Simulation summary

Calculations on P substituting for Se in Cd4S3Se (P3m1) (25% P) with DFT (r2SCAN) (remark: doubtful: the moment doesn't fit the electron count, so bands are partly filled on this k-mesh) yield a theoretical widest gap near the Fermi level of 0.912 eV and a theoretical gap between filled and empty levels of 0.000 eV.